Computed values

HZO [P2<sub>1</sub>], yttrium-on-hafnium substitution (YHf), an ordered alloy, in the growth that favours it most, with chemical potentials relative to the elements of -8.3 eV for Y and -9.21 eV for Hf by r2SCAN with HSE06 band edges + a polaron self-interaction correction (remark: not checked against measurements) → formation energy with Fermi level at valence band top (charge 0) 1.78 eV